{"compound": "millerite (NiS)", "method": "r2SCAN", "remark": "in its own antiferromagnetic order", "net moment [μB/atom]": 0.0}
{"compound": "cubic Laves phase LaPt₂", "method": "optB86b-vdW", "net moment [μB/atom]": 0.0}
{"compound": "MnI2", "space_group": "P-3m1", "method": "optB88-vdW", "remark": "in its own antiferromagnetic order", "net moment [μB/atom]": 0.0}
{"compound": "BaFeF₄", "space_group": "Cmc2₁, #36", "method": "r2SCAN+rVV10", "remark": "in its own antiferromagnetic order", "net moment [μB/atom]": 0.0}